Within r2SCAN+U shifted to the HSE06 gap, MgFeCrO4 (Imma) is found to have a long-wavelength refractive index of 2.03, an ε_∞ of 4.12, an optical constant n at 589 nm of 2.10, a long-wavelength birefringence of 0.016, a double refraction for 589 nm light of 0.026 and a direct absorption onset at α = 1 μm⁻¹ of 3.06 eV.
SnLa2K2S6 (C2/m) was studied in r2SCAN+rVV10 shifted to the HSE06 gap, where its long-wavelength refractive index equals 2.21, its ε_∞ equals 4.88, its optical constant n at 589 nm equals 2.38, its long-wavelength birefringence equals 0.183, its double refraction for 589 nm light equals 0.284 and its direct absorption onset at α = 1 μm⁻¹ equals 2.63 eV.